Crystal, Space group, System, Functional, Remark, Transition level above valence band (0/-1) [eV], Pressure coefficient of the transition level's height above the valence band (0/-1) [meV/GPa], Pressure coefficient of the transition level's depth below the conduction band (0/-1) [meV/GPa]
rutile GeO2, P42/mnm, "N on O's site, in its lowest form at each charge", HSE, not checked against measurements, 2.24, 5, 48